Crystal	Symmetry	System	Method	Remark	Result
monoclinic C$_{16}$H$_{24}$I$_{4}$CuN$_{2}$	No. 5	-	r2SCAN	-	maximum spin magnetic moment on a single atom 0.375 Bohr magnetons
triclinic AlGa$_{3}$Sn$_{4}$O$_{14}$	No. 1	-	HSE12s	-	calculated electronic band gap 3.71 eV
monoclinic Hf$_{4}$Co$_{2}$NiPt	No. 6	at 5 GPa	MACE-MPA-0 (machine-learned potential)	-	mean atomic volume 16.3 Å^3/atom
tetragonal Nb$_{3}$Cu$_{4}$	No. 139	-	LDA	-	mean atomic volume 14.0 Å^3/atom
tetragonal Ti$_{2}$RuRh$_{5}$	No. 139	-	PBEsol	-	E$_{f}$ -0.56 eV per atom
orthorhombic Fe$_{3}$B	No. 62	-	HSE06	-	D(E) averaged from about 0.4 eV below to about 0.4 eV above E$_{F}$ 0.309 states/eV per atom; spin polarisation of the electronic states near the Fermi level -28.02 %; maximum spin magnetic moment on a single atom 3.040 Bohr magnetons
triclinic C$_{10}$H$_{2}$F$_{4}$O$_{2}$S	No. 2	at 2 GPa	rVV10	without LO-TO splitting	top zone-centre optical mode 3225 1/cm
hexagonal Ti$_{3}$Ni$_{2}$Ga$_{3}$	No. 189	-	r2SCAN	-	D(E) averaged from about 0.2 eV below to about 0.2 eV above E$_{F}$ 0.699 states/eV per atom